## L11 NiCu (R-3m), -0.8% uniaxial strain along [1-100]
LDA results
lattice parameter a: 2.429 Å
c-axis length: 12.07 Å
theoretical density: 9.823 g/cc
mean NN distance: 2.429 Å
distance from copper to the closest atom in its first coordination shell: 2.429 Å
longest Cu bond length in the first coordination shell: 2.457 Å

## tetragonal Os2ZrMgC4 (P4mm)
GGA-PBE results
lattice parameter a: 3.669 Å
c-axis length: 7.295 Å
theoretical density: 9.198 g/cc
mean NN distance: 1.776 Å
distance from magnesium to the closest atom in its first coordination shell: 2.127 Å
longest Mg bond length in the first coordination shell: 2.127 Å

## MnCoNi2 (Pmmm), -3.6% uniaxial strain along [100]
GGA-PBEsol results
lattice parameter a: 2.373 Å
cell length b: 3.574 Å
c-axis length: 4.925 Å
theoretical density: 9.194 g/cc
mean NN distance: 2.373 Å
distance from cobalt to the closest atom in its first coordination shell: 2.373 Å

## WMo3 (P2/m), +1.2% uniaxial strain along [001]
r²SCAN results
lattice parameter a: 2.726 Å
cell length b: 4.458 Å
c-axis length: 5.297 Å
theoretical density: 12.36 g/cc
mean NN distance: 2.726 Å
distance from tungsten to the closest atom in its first coordination shell: 2.726 Å